Calculations on Pb2SnSTeSe (C2) with AM05 (remark: doubtful: the cell and its end members may not have kept one structure) yield a mixing enthalpy with respect to Imm2 Pb₂SnSSe₂ and Imm2 Pb₂SnSTe₂ of 14.32 meV atom⁻¹. Calculations on Pb₄Sn₂S₂Te₃Se (C2) with HSE12 (remark: doubtful: the cell and its end members may not have kept one structure) yield a mixing enthalpy with respect to Imm2 Pb₂SnSSe₂ and Imm2 Pb₂SnSTe₂ of 6.559 meV atom⁻¹.